- (11-20)-oriented trigonal PbSn2S3 surface in P-3m1, #164, 8.2 Å film: r2SCAN+rVV10 (remark: doubtful: it includes the strain energy of another functional's geometry) E_surf 0.29 J/m²
- AlBAs2 in R3m, (11-20) surface, 5.5 Å film: PBEsol E_surf 0.69 J/m²